| crystal | symmetry | method | calculated band gap E_g [eV] |
|---|---|---|---|
| rhombohedral ordered Cd0.8Zn0.2S | R3m, No. 160 | HSE | 2.21 |